Calculated properties

Compound & Case & Functional & Remark & Core-level F 1s binding energy (from the vacuum level of the adsorbate-free surface, calibrated to one measured line) [eV] \\
\hline
amorphous Al2O3 with 7.2 F per nm² & F atom (bonded to W, and to Al of the surface; one of 3 alike) of intact adsorbed WF6, coverage 0.90 per nm² & PBEsol ΔSCF on r2SCAN+rVV10 geometries & its lab check passed, but had no case like this; one small patch, and a learned potential made the glass; the surface is metastable, as it has a lower form; a bond of the surface opens & 692.53 \\